First-principles data

optB86b-vdW gives CdBeO₂ (110) (space group #122) (4.9 Å film) an ionization energy of 5.9 eV.

rVV10 gives a free-standing 2D crystal of In₂Ca₂S₅ (space group #164) (2 layers) an ionization energy of 5.8 eV.

DFT-LDA gives ordered InP₀.₅Sb₀.₅ (010) (space group #8) (4.4 Å film) an ionization energy of 5.1 eV.

rVV10 predicts that a free-standing 2D crystal of Bi₂O₂BrI (space group #99) (2 layers) (remark: doubtful) has an ionization energy of 6.6 eV.